When W3Sn (Pm-3n, cubic) is calculated with AM05, the R(589 nm) is 56.97 %, the real refractive index (589 nm) is 4.679, the extinction coefficient at 589 nm is 3.352, the real refractive index (193 nm) is 1.678 and the extinction coefficient at 193 nm is 2.508. We ran WC on HgCu2SbS4 (I-42m, tetragonal) and found that its R(589 nm) is 36.33 %, its real refractive index (589 nm) is 3.313, its extinction coefficient at 589 nm is 1.487, its real refractive index (193 nm) is 1.873 and its extinction coefficient at 193 nm is 2.004. We ran DFT (PBEsol) on Cr4In (I4/m, tetragonal) (remark: not the ground state; doubtful) and found that its R(589 nm) is 64.28 %, its real refractive index (589 nm) is 4.579, its real refractive index (193 nm) is 1.566 and its extinction coefficient at 193 nm is 2.262. When ScTiGa (P4/nmm, tetragonal) is calculated with DFT (PBEsol), the R(589 nm) is 49.76 %, the real refractive index (589 nm) is 2.635, the extinction coefficient at 589 nm is 2.787, the real refractive index (193 nm) is 1.948 and the extinction coefficient at 193 nm is 2.429. We ran DFT (PBEsol) on InGaAsSb (P2221, orthorhombic) and found that its R(589 nm) is 39.86 %, its real refractive index (589 nm) is 3.923, its extinction coefficient at 589 nm is 1.362 and its extinction coefficient at 193 nm is 2.223. When Ag3Au3Sn2 (Pmn21, orthorhombic) (m/n superlattice, m = 2, n = 2) is calculated with r2SCAN meta-GGA, the R(589 nm) is 74.99 %, the real refractive index (589 nm) is 1.949, the extinction coefficient at 589 nm is 4.740, the real refractive index (193 nm) is 1.115 and the extinction coefficient at 193 nm is 1.667. We ran DFT (PBEsol) on NiPtCu6 (P4/nmm, tetragonal) (m/n superlattice, m = 2, n = 2) and found that its R(589 nm) is 66.00 %, its real refractive index (589 nm) is 2.194, its extinction coefficient at 589 nm is 3.951, its real refractive index (193 nm) is 1.213 and its extinction coefficient at 193 nm is 1.772. We ran r2SCAN meta-GGA on NbNi2 (Immm, orthorhombic) and found that its R(589 nm) is 56.83 %, its real refractive index (589 nm) is 4.492, its extinction coefficient at 589 nm is 3.385, its real refractive index (193 nm) is 0.915 and its extinction coefficient at 193 nm is 2.406. When Ti6GeSb (C2/m, monoclinic) (m/n superlattice, m = 2, n = 2) is calculated with r2SCAN meta-GGA, the R(589 nm) is 53.80 %, the real refractive index (589 nm) is 3.046, the extinction coefficient at 589 nm is 3.163, the real refractive index (193 nm) is 1.717 and the extinction coefficient at 193 nm is 2.409. We ran r2SCAN meta-GGA on Sc2Ti2GaGe (P4/nmm, tetragonal) (m/n superlattice, m = 2, n = 2) and found that its R(589 nm) is 50.94 %, its real refractive index (589 nm) is 3.054, its extinction coefficient at 589 nm is 2.910, its real refractive index (193 nm) is 1.967 and its extinction coefficient at 193 nm is 2.181. We ran rev-vdW-DF2 on HfZrSn2S8 (P2/m, monoclinic) (m/n superlattice, m = 1, n = 1) and found that its R(589 nm) is 34.37 %, its real refractive index (589 nm) is 3.320, its extinction coefficient at 589 nm is 1.254, its real refractive index (193 nm) is 2.059 and its extinction coefficient at 193 nm is 2.502. We ran r2SCAN meta-GGA on YbPdPtPb (P4/mmm) (3 + 3 superlattice) and found that its R(589 nm) is 67.96 %, its real refractive index (589 nm) is 1.876, its extinction coefficient at 589 nm is 3.892, its real refractive index (193 nm) is 1.219 and its extinction coefficient at 193 nm is 1.770.